First-principles data

crystal & space group & case & theory & result \\
\hline
InBPSb & R3m & uniaxial strain ∥ [0001]: -1.5% & rSCAN & calculated smallest direct gap 0.756 eV \\
Sn3Ge8Si & P3m1 & - & GFN1-xTB (tight binding) & bulk elastic modulus 66 GPa \\
PbB2SnO6 & R-3 & - & hybrid DFT (HSE06) & C13 84.31 GPa; C33 122.1 GPa; C44 39.14 GPa; ν (Hill average) 0.314; polycrystalline longitudinal sound velocity 5.552 km s⁻¹; speed of sound (shear waves, polycrystal) 2.890 km s⁻¹ \\
Gd3ZrO & P-4m2 & uniaxial strain ∥ [001]: -3% & DFT (PBEsol) & total magnetic moment per atom 0.0 μ_B/atom \\
Nb3AlC & Pm-3m & - & DFT-LDA & average volume per atom 15 Å3/atom \\
Mg2Ag6B & Fm-3m & - & DFT-LDA & average volume per atom 16 Å3/atom \\
RbAg3TeSe & P3m1 & - & MACE-MPA-0 (machine-learned potential) & C44 7.69 GPa; maximum zone-centre vibrational frequency of the computational cell 244.0 cm-1; ν (Hill average) 0.274; polycrystalline longitudinal sound velocity 2.076 km s⁻¹; speed of sound (shear waves, polycrystal) 1.158 km s⁻¹; Debye temperature derived from elastic moduli 116.9 K \\
SnGeS4 & Pc & - & r2SCAN+D3(BJ)-ATM & E_f -0.5 eV/atom \\